Computed values

amorphous In-Ga-Zn oxide (In:Ga:Zn = 3:1:1), In atom (bonded to 4 O; 3.68 Å from the defect) at an O vacancy (charge 0; the missing O was bonded to 2 In and 2 Zn; nearest metals Zn at 1.4 Å, Zn at 1.5 Å, In at 2.4 Å, In at 2.6 Å and Zn at 3.6 Å) by r2SCAN (remark: such values missed their lab check, which had only other elements; a learned potential made the glass) -> ¹¹⁵In quadrupolar coupling constant C_Q -120 MHz, ηQ 0.71
α-alumina, point defect Cu_{i}, charge state +2, 1 unpaired electron, free-carrier scattering neglected, defect concentration 1×10²⁰ cm⁻³, directionally averaged by HSE06 (partly with r2SCAN force constants) + T-matrix and Boltzmann transport (remark: the same calculation in r2SCAN missed its lab check on dopants that give free carriers; the defect's scattering is probably a little low; leaves out scattering by the defect's spin or reorientation) -> κL (300 K, boundary MFP 20 nm) 9.90 W m⁻¹ K⁻¹, κL (300 K, boundary MFP 100 nm) 15.0 W m⁻¹ K⁻¹, κL (300 K, boundary MFP 1000 nm) 21.8 W m⁻¹ K⁻¹
gaseous B(CF3)Cl2, name: dichloro(trifluoromethyl)borane by binary-encounter-Bethe (BEB) theory on G0W0 levels//ωB97X-D3(BJ) (remark: not checked against measurements) -> incident electron energy at maximum ionization cross section 91 eV
tantalum hemicarbide [#164], B at a vacancy trap on the C sublattice, B coordination: 6 Ta, incl. E_f(V_C) vs. elemental C, B source: B2H6, H2 released by PBEsol on rescaled r2SCAN geometries (remark: not checked against measurements) -> heat of solution without zero-point correction 0.77 eV, heat of solution with the ZPE correction calculated in r2SCAN 0.47 eV
thermal ALD of HfSi on Si-terminated HfSi(210) (axes b < c < a) from Hf(CH3)2Cp2, then Si2Cl6, then H2, doses: 10 Pa for 2 s then 100 Pa for 10 s then 100 Pa for 10 s, with 5 s purges by a mean-field microkinetic model on r2SCAN+rVV10//rev-vdW-DF2 (worse than guessing on published processes) (remark: this model missed its lab check; the model has no sink for the precursor's carbon, so any that stays limits growth; some by-products' volatility is assumed; no growth of HfSi, with solid SiC favoured; that may be false, as this functional puts deposition too far uphill) -> net number of Hf atoms deposited per unit area per cycle at 100 °C 0.00 atoms/nm², net number of Si atoms deposited per unit area per cycle at 100 °C 0.00 atoms/nm²
clean NiAl(110), ordered monolayer of the thiol C11H24S (R-SH → RS* + ½ H2, R = undecyl), areal density 3.46 nm⁻², 2-molecule supercell by rev-vdW-DF2 (remark: not checked against measurements) -> ΔE_rxn per molecule (vs uncoated surface + gas, negative if favourable) -2.07 eV, reaction energy per unit area relative to the uncoated surface and gas-phase molecules (negative = favorable) -7.2 eV/nm², work function of the surface without the monolayer 4.89 eV
diamond cubic silicon [#227], B_{Si}-Te_{Si} pair, M_tot = 0 μ_B at q = +1, M_tot = 1 μ_B at q = 0 by r2SCAN (remark: depends on the cell's size; such values missed their lab check) -> emission bandwidth at 0 K for hole capture by a center of charge 0 0.07 eV
Si-N bond breaking by OH⁻(aq) in SiCN modeled as a SiF3-N(CH3)2 cluster, 3 extra explicit H2O, [etchant] = 1 M, associative pathway by DLPNO-CCSD(T)/CBS//B3LYP-D4 plus ωB97M-V/SMD solvation (remark: this method missed its lab check) -> free energy of adduct intermediate IM3 with respect to the isolated reactants at 25 °C -76.5 kJ mol⁻¹, ΔG(separated reactants → product complex) at 25 °C -113.4 kJ mol⁻¹
amorphous In-Ga oxide (In:Ga = 1:5), O atom (bonded to 1 In and 2 Ga; 3.66 Å from the defect) at interstitial H (charge -1; as a hydroxyl; nearest metals Ga at 2.2 Å, Ga at 2.4 Å, In at 2.7 Å, In at 3.0 Å and Ga at 3.2 Å) by r2SCAN (remark: such values missed their lab check; a learned potential made the glass; metals trap two of the electrons, and in HSE06 such forms are almost never as stable as charge +1; includes a lasting rearrangement of the glass) -> ¹⁷O C_Q 4.81 MHz, ηQ 0.60
SiO2/Si0.75Ge0.25(001) system with the in-plane lattice parameter fixed to that of Si, O atom (bonded to 2 Si at 1.60 Å with an angle of 164°; 5.5 Å from the defect's centre; 3.6 Å into the amorphous SiO2 from the interface) at interstitial H (charge +1; 4.8 Å into the amorphous SiO2 from the interface) in a stack by PBEsol ΔSCF on HSE06 geometries (remark: atoms' shifts narrowly missed their lab check; one small model of the interface; the alloy is an ordered stand-in) -> O 1s core-level shift relative to the same atom in the defect-free structure 0.48 eV, O 1s chemical shift due to initial-state effects, relative to the same atom in the defect-free system 0.47 eV, final-state relaxation contribution to the O 1s BE shift vs. the same atom with no defect 0.01 eV
amorphous In-Ga-Zn-O (In:Ga:Zn = 1:1:4), In atom (bonded to 4 O and 1 H; to 5 O without the defect; 1.92 Å from the defect) at an O vacancy holding two H (charge +2; as one H on metal and a hydroxyl; the missing O was bonded to 2 In and 2 Zn; nearest metals In at 1.9 Å, Zn at 2.1 Å, Zn at 2.2 Å, Ga at 3.1 Å and In at 3.2 Å) by LAK on r2SCAN geometries (remark: such values missed their lab check, which had only other elements; a learned potential made the glass; the sign means little, as η is near 1) -> ¹¹⁵In quadrupolar coupling constant C_Q 184 MHz
perovskite-phase SrZrO3 with 1 zinc substituted for zirconium and 1 oxygen vacancy for every 8 formula units, stress-free P1 cell, most stable ordering found, pseudocubic frame with a ≤ b ≤ c by PBEsol on r2SCAN+rVV10 geometries (remark: not checked against measurements) -> ⟨Z*aa⟩ of Sr 2.53 e, ⟨Z*bb⟩ of Sr 2.45 e, average Born effective charge of Sr along the c axis 2.50 e, ⟨Z*aa⟩ of Zr 5.51 e, ⟨Z*bb⟩ of Zr 5.73 e, average Born effective charge of Zr along the c axis 5.71 e
polar Pca2₁ Hf0.5Zr0.5O2 containing Ga on 12.5% of cation sites together with compensating O-site vacancies on 3.12% of O sites, (111)-oriented film at +2% epitaxial strain, biaxial, one Hf14Zr14Ga4O62 special quasirandom structure, uniform switching through the Pbcm phase, oxygen ions passing through the cation planes by r2SCAN+rVV10 (remark: the polar phase is strongly distorted; includes an atom's hop to another site) -> average anion displacement during polarization switching, measured against the cations 0.889 Å, effective charge of an anion over its travel -2.02 e
ZnInGaO4 [R3m], Al on Ga's site, ordered model, neutral, 1e20 defects/cm³ by r2SCAN + T-matrix and Boltzmann transport (remark: this method missed its lab check; the real, disordered material conducts heat much less well) -> average phonon-defect scattering rate at 1.5 THz 0.27 ns⁻¹
wurtzite aluminum nitride, point defect Na_{Al}, charge +2, spin 1, about C3v symmetry, nucleus: Al with 4 N at 1.89 Å, 6.08 Å from the atom with the most spin by r2SCAN on HSE06 geometries (remark: the ground state is unsure; may be spin-contaminated; the isotropic part lacks core polarization) -> a_iso(²⁷Al) -5.12 MHz, ²⁷Al dipolar hyperfine coupling b (A∥ = a_iso + 2b) -0.13 MHz
adsorbed Ti monomer on Ir(111) stretched biaxially by 1.5% by RPBE (remark: not checked against measurements) -> minimum activation energy for surface diffusion by hopping 0.416 eV